When Cu2NiF8 (space group P21/c) is calculated with r²SCAN+U, the opposite-spin valence band edge below the VBM is 0.02 eV and the energy separation between the spin-up and spin-down conduction band minima is 0.23 eV.